Simulation summary

Compound  Space group  System  Method  Remark  Result
Y₃Al₅O₁₂ garnet  -  P dopant on an Al site, on the 24d site with 4 O neighbours at a mean 1.77 Å  r2SCAN with HSE06 band edges  the host's gap may be too narrow  trap level Et − Ev (+2/0) 5.15 eV; trap depth Ec − Et (+2/0) 1.10 eV
additional aluminum atom in the amorphous Sc₂O₃ matrix  -  mean over cells' lowest sites  r2SCAN+rVV10 on r2SCAN geometries  not checked against measurements; a learned potential made the glass; charge or spin leaves the guest in some cells; a charge between them is left out, as it didn't stay on the guest  trap level Et − Ev (+3/+1) 3.67 eV
C interstitial within a freestanding 1T-SnS₂ monolayer  -  -  HSE06  depends on the cell's size; the same atoms are lower as another defect; a charge is only barely stable; such values missed their lab check  trap level Et − Ev (0/−1) 2.49 eV; trap depth Ec − Et (0/−1) 0.04 eV; ε(0/-1) − E_vac -4.96 eV
4H-SiC  -  Mn dopant on a Si site, on the quasi-cubic site of Si, net spin 3 μB at charge 0 and 4 μB at charge -1  r²SCAN  this method missed its lab check  trap level Et − Ev (0/−1) 1.44 eV; trap depth Ec − Et (0/−1) 1.16 eV
ordered Hf₀.₅Zr₀.₅O₂  No. 65  W dopant on a Zr site  r2SCAN with HSE06 band edges  spin-orbit coupling matters here, and is left out; less sure for a partly filled d or f shell; the host's gap may be too narrow  trap level Et − Ev (+2/+1) 3.05 eV; trap depth Ec − Et (+2/+1) 2.25 eV; trap level Et − Ev (+1/0) 3.55 eV; trap depth Ec − Et (+1/0) 1.75 eV; trap level Et − Ev (0/−1) 4.00 eV; trap depth Ec − Et (0/−1) 1.30 eV
single W vacancy in a freestanding 2H-WS₂ monolayer  -  -  r2SCAN+rVV10 with spin–orbit coupling  such values missed their lab check  trap level Et − Ev (−1/−2) 1.92 eV; trap depth Ec − Et (−1/−2) -0.21 eV; ε(-1/-2) − E_vac -3.80 eV
A-type La₂O₃  -  W dopant on a La site  r2SCAN with HSE06 band edges  spin-orbit coupling matters here, and is left out; less sure for a partly filled d or f shell; r2SCAN misplaces the host's 4f levels; a charge may not be stable; the host's gap may be too narrow  trap level Et − Ev (−1/−2) 4.49 eV; trap depth Ec − Et (−1/−2) 0.79 eV; trap level Et − Ev (−2/−3) 4.53 eV; trap depth Ec − Et (−2/−3) 0.76 eV
CuAu-ordered Ga₀.₅Al₀.₅As  No. 115  Pb dopant on a Ga site, an ordered alloy  DD-RSH-CAM  spin-orbit coupling matters here, and is left out; this method missed its lab check  trap level Et − Ev (+1/0) 1.45 eV; trap depth Ec − Et (+1/0) 0.58 eV; trap level Et − Ev (0/−1) 1.74 eV; trap depth Ec − Et (0/−1) 0.29 eV
an adatom of H on free-standing monolayer 2H-MoTe2  -  -  dielectric-dependent range-separated hybrid r2SCAN  the same atoms are lower as another defect; such values missed their lab check  trap level Et − Ev (+1/0) 1.14 eV; trap depth Ec − Et (+1/0) 0.77 eV; ε(+1/0) − E_vac -4.26 eV; trap level Et − Ev (0/−1) 1.60 eV; trap depth Ec − Et (0/−1) 0.30 eV; ε(0/-1) − E_vac -3.80 eV
ZnO  -  Sb dopant on a Zn site  G0W0 from r2SCAN + r2SCAN relaxation energies  an unsure finite-size correction; the host's gap may be too narrow; not converged with the cell's size; not checked against measurements  trap level Et − Ev (+3/+2) 1.33 eV
Si  -  pair made of interstitial H and a C substitutional, in its lowest form at each charge  HSE06  -  trap level Et − Ev (+1/0) 0.23 eV; pressure derivative of the (+1/0) level position above the valence-band maximum -2 meV/GPa; pressure derivative of the (+1/0) level depth below the conduction-band minimum -16 meV/GPa
HfO2  Pca21  B on Hf's site  r2SCAN with HSE06 band edges + a polaron self-interaction correction  a charge may not be stable; the host's gap may be too narrow; the carriers probably lie mostly on the host's atoms; this method missed its lab check  trap level Et − Ev (+1/0) 0.98 eV; trap depth Ec − Et (+1/0) 5.10 eV; trap level Et − Ev (0/−1) 1.18 eV; trap depth Ec − Et (0/−1) 4.91 eV
N on O's site in amorphous InGaZnO4 of low density (5.53 g/cm³)  -  at an O site originally bonded to Ga at 1.88 Å, Zn at 1.99 Å, Ga at 2.02 Å, In at 2.31 Å  r²SCAN  a learned potential made the glass; not checked against measurements, and a related check on crystals missed; one site in one model  trap level Et − Ev (+1/−1) 0.70 eV
N dopant at the O site of amorphous Ga-Zn-O with cation ratio Ga:Zn = 1:1  -  at an O site originally bonded to Ga at 1.83 Å, Ga at 1.88 Å, Zn at 1.99 Å  r²SCAN  a learned potential made the glass; not checked against measurements, and a related check on crystals missed; one site in one model  trap level Et − Ev (+1/−1) 0.73 eV
cubic diamond (C)  -  S substitutional  HSE06  the host's gap may be too narrow  trap level Et − Ev (+2/+1) 2.54 eV; trap depth Ec − Et (+2/+1) 2.76 eV; trap level Et − Ev (+1/0) 3.63 eV; trap depth Ec − Et (+1/0) 1.67 eV; trap level Et − Ev (0/−1) 5.14 eV; trap depth Ec − Et (0/−1) 0.16 eV
Cl adatom defect on a suspended 1T-ZrSe₂ monolayer  -  -  r2SCAN+rVV10  depends on the cell's size; one charge is never the lowest in HSE06 (negative U); such values missed their lab check  trap level Et − Ev (+1/0) 0.06 eV; trap depth Ec − Et (+1/0) 0.78 eV; ε(+1/0) − E_vac -5.93 eV
alpha-Al₂O₃  No. 167  Ca dopant on an Al site, net spin 2 μB at charge +1 and 1 μB at charge 0  DD-r2SCAN  -  trap level Et − Ev (+1/0) 1.60 eV; trap depth Ec − Et (+1/0) 8.55 eV
ZrO₂  No. 137  Pd dopant on a Zr site  HSE06  less sure for a partly filled d or f shell; the host's gap may be too narrow  trap level Et − Ev (+2/0) 1.80 eV; trap depth Ec − Et (+2/0) 3.93 eV; trap level Et − Ev (0/−2) 2.51 eV; trap depth Ec − Et (0/−2) 3.23 eV; trap level Et − Ev (−2/−3) 3.86 eV; trap depth Ec − Et (−2/−3) 1.87 eV
α-quartz SiO₂  -  Re dopant on a Si site, net spin 4 μB at charge -1 and 3 μB at charge -2, in a metastable form at charge -1  r²SCAN  this method missed its lab check  trap level Et − Ev (−1/−2) 5.19 eV; trap depth Ec − Et (−1/−2) 1.42 eV
cassiterite (SnO₂)  -  Ir dopant on a Sn site  DD-RSH-CAM  spin-orbit coupling matters here, and is left out; less sure for a partly filled d or f shell; the host's gap may be too wide  trap level Et − Ev (+2/+1) 0.94 eV; trap depth Ec − Et (+2/+1) 3.20 eV; trap level Et − Ev (+1/0) 2.46 eV; trap depth Ec − Et (+1/0) 1.68 eV; trap level Et − Ev (0/−1) 3.79 eV; trap depth Ec − Et (0/−1) 0.35 eV
Li adatom defect on a suspended 1T-PtSe₂ monolayer  -  -  rev-vdW-DF2  such values missed their lab check  trap level Et − Ev (+1/0) 0.91 eV; trap depth Ec − Et (+1/0) 0.39 eV; ε(+1/0) − E_vac -4.95 eV; trap level Et − Ev (0/−1) 1.56 eV; trap depth Ec − Et (0/−1) -0.26 eV; ε(0/-1) − E_vac -4.30 eV
zircon-type HfSiO₄  -  vacant Si site, net spin 4 μB at charge +2 and 3 μB at charge +1, in a metastable form at charge +1  HISS  the same atoms are lower as another defect; this method missed its lab check  trap level Et − Ev (+2/+1) 1.16 eV; trap depth Ec − Et (+2/+1) 7.05 eV
Re on W's site beside O on Se's site in free-standing monolayer 2H-WSe2  -  -  r2SCAN+rVV10 with spin–orbit coupling  such values missed their lab check  trap level Et − Ev (+1/0) 0.64 eV; trap depth Ec − Et (+1/0) 0.78 eV; ε(+1/0) − E_vac -4.45 eV; trap level Et − Ev (0/−1) 1.50 eV; trap depth Ec − Et (0/−1) -0.09 eV; ε(0/-1) − E_vac -3.58 eV
GaP  -  Ni dopant on a Ga site  r2SCAN with HSE06 band edges  less sure for a partly filled d or f shell; a charge may not be stable; this method missed its lab check  trap level Et − Ev (−2/−3) 2.24 eV; trap depth Ec − Et (−2/−3) 0.02 eV
InP  -  vacant In site, net spin 2 μB at charge -1 and 1 μB at charge -2  DD-r2SCAN  the same atoms are lower as another defect; the spin is unsure  trap level Et − Ev (−1/−2) 0.72 eV; trap depth Ec − Et (−1/−2) 0.76 eV
2H-MoS₂  -  interstitial H  G0W0 from r2SCAN + r2SCAN+rVV10 relaxation energies  a charge may not be stable; not converged with the cell's size; not checked against measurements  trap level Et − Ev (+1/0) 0.94 eV; trap level Et − Ev (0/−1) 1.06 eV
wurtzite BeO  P63mc  P on Be's site  r2SCAN with HSE06 band edges  an unsure finite-size correction; the host's gap may be too narrow  trap level Et − Ev (+3/+1) 4.58 eV; trap depth Ec − Et (+3/+1) 4.98 eV; trap level Et − Ev (−2/−3) 7.30 eV; trap depth Ec − Et (−2/−3) 2.27 eV
carbon-doped phosphorene, carbon on the phosphorus site, free-standing monolayer  -  -  rev-vdW-DF2  such values missed their lab check  trap level Et − Ev (0/−1) 0.68 eV; trap depth Ec − Et (0/−1) 0.10 eV; ε(0/-1) − E_vac -4.47 eV
cubic Y₂O₃  -  W dopant on an Y site, on the 8a site with 6 O neighbours at a mean 2.28 Å  DD-RSH-CAM  spin-orbit coupling matters here, and is left out; less sure for a partly filled d or f shell; the host's gap may be too wide  trap level Et − Ev (+3/+2) 3.58 eV; trap depth Ec − Et (+3/+2) 3.51 eV; trap level Et − Ev (+2/+1) 4.36 eV; trap depth Ec − Et (+2/+1) 2.72 eV; trap level Et − Ev (+1/0) 4.96 eV; trap depth Ec − Et (+1/0) 2.13 eV
titanium ad-atom on a free-standing single sheet of hexagonal BN  -  -  HSE06  the electrons may not be bound; such values missed their lab check  trap level Et − Ev (0/−1) 5.90 eV; ε(0/-1) − E_vac -0.67 eV
trigonal Te  P3121  interstitial W  r2SCAN+rVV10 with HSE06 band edges  an unsure finite-size correction; a lower state may be missing; spin-orbit coupling matters here, and is left out; less sure for a partly filled d or f shell; a charge may not be stable; this method missed its lab check  trap level Et − Ev (0/−1) 0.60 eV; trap depth Ec − Et (0/−1) 0.01 eV
alpha-GeTe  No. 160  F dopant on a Te site  DD-RSH-CAM  spin-orbit coupling matters here, and is left out; a charge may not be stable; this method missed its lab check  trap level Et − Ev (+1/−1) 0.45 eV; trap depth Ec − Et (+1/−1) 0.09 eV